ωB97X-D3(BJ) gives the gas-phase protolysis Ti(CH3)2Cp2 + HI → Ti(CH3)Cp2I + CH4 a Ti-I distance (new bond in the first product) of 2.69 Å, a Ti-I Mayer bond order (new bond in the first product) of 1.02, a Hirshfeld charge on the Ti in the first product of 0.29 e, a H-C distance (new bond in the second product) of 1.10 Å and a H-C Mayer bond order (new bond in the second product) of 1.00.